Calculated properties

hexagonal YTlSSe in P63mc, (11-20) facet, 4.0 Å thick layer
functional: DFT (PBEsol)
ionization energy: 5.3 eV

A15 V3Pd in Pm-3n, Au substituting for Pd, 1 in 8
functional: PET-OMAD-S (machine-learned potential)
substitution energy: 0.3 eV

monoclinic SnInS2Br in P21/m, ultrathin sheet, 1 monolayer
functional: DFT-LDA
remark: doubtful: it includes the strain energy of another functional's geometry
formation energy: -0.6 eV per atom

tetragonal Ti2RuNi2Al5 in P4/mmm, (101) facet, 11.4 Å thick layer
functional: r2SCAN meta-GGA
mean distance to the nearest neighbour: 2.540 Å
distance between the film's outermost nuclei: 10.87 Å
shortest distance between two atoms: 2.371 Å

La4Ni3O8 in I4/mmm, As substituting for Ni (site 2 of 2), 1 in 6
functional: HSE06 hybrid DFT
net spin moment of the cell: 5 μB
largest spin moment on one atom: 1.528 μB

trigonal Mg4CdZn3O8 in P3m1, neutral missing O atom (v_O) (site 2 of 8), 48-atom supercell, elemental reference states
functional: r2SCAN meta-GGA
formation energy: 5.1 eV

rhombohedral CdHg3Se2Te2 in R3m, (11-20) facet, 8.9 Å thick layer
functional: DFT (PBEsol)
ionization energy: 5.2 eV

tetragonal PdAl5 in I4/mcm, neutral missing Al atom (v_Al) (10-fold site), 48-atom host supercell
functional: r2SCAN meta-GGA
mean outward shift of the defect site's first shell of neighbours: -0.090 Å
largest shift of a host atom: 0.148 Å